Simulation summary

According to r2SCAN meta-GGA, tetragonal Zr-Ni-Cu compound ZrNiCu (space group I4mm) has a ħω_p (intraband, unscreened) of 4.29 eV, a minimum Drude plasma frequency over polarization directions of 3.74 eV, a lowest bulk plasmon energy of 14.73 eV, an onset of interband transitions of 0.50 eV, a solar-weighted absorptance of an optically thick sample of 51 % and a T_lum (film thickness 10 nm) of 19 %.
According to r2SCAN meta-GGA, ZrRuGa5 (space group P4/mmm) has a ħω_p (intraband, unscreened) of 5.28 eV, a minimum Drude plasma frequency over polarization directions of 4.86 eV, a lowest bulk plasmon energy of 15.14 eV, a solar-weighted absorptance of an optically thick sample of 43 %, a T_lum (film thickness 10 nm) of 29 % and a spectral width of the hyperbolic regime of 0.00 eV.